Calculated properties

Q: What does transition-state theory on HSE06//r2SCAN+rVV10 with r2SCAN+rVV10's prefactor give for an isolated Mg atom on Cl–Si(111) with one Cl bonded to every outermost Si atom (remark: the same calculation in r2SCAN+rVV10 missed its lab check on barriers; the adatom is metastable, as it's lower once it enters or rearranges the surface; the program warned about an electronic state)?
A: The hopping rate per path in the easiest direction at 25 °C is 6.9e+06 s⁻¹, the hopping rate per path in the easiest direction at 100 °C is 1.1e+08 s⁻¹, the hopping rate per path in the easiest direction at 250 °C is 2.4e+09 s⁻¹ and the hopping rate per path in the easiest direction at 400 °C is 1.4e+10 s⁻¹.

Q: What does HSE06-D3(BJ)//r2SCAN+rVV10 give for the reaction Ca* + 2 HCl(g) + NH3(g) → Ca vacancy holding 2 H + CaCl2(NH3)(g) at a top Ca atom (originally bonded to 5 O) on clean CaO(100) slab (A = 1.37 nm² per surface cell) (remark: not checked against measurements)?
A: The overall energy of reaction per atom etched is -0.76 eV.

Q: What does RPBE on rescaled r2SCAN geometries give for the complex of substitutional Cu_Ir with off-centre O_Ir in Ir (Fm-3m) (supercell of 108 sites, pair distance 2.89 Å, ideal sites 2.72 Å apart, 1 shared host neighbour, O with 3 neighbouring Ir) (remark: the same calculation in r2SCAN missed its lab check on indium's pairs in Cu and Ag; may include binding to the vacancy beside O)?
A: The binding energy E_b (positive values indicate an attractive interaction) is 0.131 eV.

Q: What does r2SCAN on HSE06 geometries give for a complex of phosphorus incorporated on the germanium sublattice and hafnium incorporated on the germanium sublattice (P_Ge–Hf_Ge) in alpha-quartz GeO2 (charge 0, spin 1/2, about C1 symmetry, nucleus: Hf with 5 O at 1.92 to 2.23 Å, part of the defect, 4.63 Å from the atom with the most spin) (remark: this charge is never the stable one)?
A: The atomic spin population (Voronoi partitioning) is 0.005 electrons.

Task: estimate the r2SCAN+rVV10 result for CHF3 adsorbed on bare θ-TaN(0001), ending in Ta (coverage 1.12 per nm², intact) (remark: the surface is metastable, as it has a lower form).
Answer: net atoms-in-molecules (Bader) charge on the adsorbate -0.07 e and change in surface work function due to the adsorbate -0.28 eV

Q: What does a mean-field microkinetic model on optB88-vdW//rev-vdW-DF2 (worse than guessing on published processes) give for thermal ALD of Ti5Si3 on Si/Ti-terminated Ti5Si3(0001) from Ti(N(CH3)2)2Cl2, then SiH4 (doses: 10 Pa for 2 s then 100 Pa for 10 s, with 5 s purges) (remark: this model missed its lab check; growth from the precursor alone may be false; the model has no sink for the precursor's carbon, so any that stays limits growth; no growth of Ti5Si3, with solid TiC favoured; that may be false, as this functional puts deposition too far uphill)?
A: The net growth per cycle (GPC) of Si at 100 °C is 0.00 atoms/nm² and the net growth per cycle (GPC) of Ti at 100 °C is 0.00 atoms/nm².

Q: What does ωB97X-D3(BJ) give for the product complex of the gas-phase ligand exchange WCl5 + Ga(CH3)3 → W(CH3)Cl4 + Ga(CH3)2Cl (doublet)?
A: The Ga-Cl bond distance (bond that forms during the reaction) is 2.34 Å and the Mayer bond order of the Ga–Cl bond formed in the reaction is 0.56.

Q: What does ωB97M-V/SMD//B3LYP-D4 give for Si-C bond cleavage of the SiF3-CH2NH2 cluster by F⁻ in aqueous solution (pristine or plasma-exposed low-k film model) (plus 3 explicit H2O, etchant conc. 1 M, proceeding associatively) (remark: this method missed its lab check)?
A: The free energy of the pre-reaction complex with respect to the isolated reactants at 25 °C is 35.8 kJ mol⁻¹, the Gibbs free energy of the first intermediate (adduct) relative to the separated reactants at 25 °C is -43.3 kJ mol⁻¹, the G(TS2) − ΣG(isolated reactants) for the Si–F bond-forming step at 25 °C is -15.9 kJ mol⁻¹, the free energy of intermediate 2 (an adduct) with respect to the isolated reactants at 25 °C is -41.0 kJ mol⁻¹, the Gibbs energy of the third transition state relative to the separated reactants (Si-C breaks and 3 H transfers, 25 °C) is 69.3 kJ/mol and the product-complex free energy at 25 °C, referenced to the free reactants is -130.2 kJ mol⁻¹.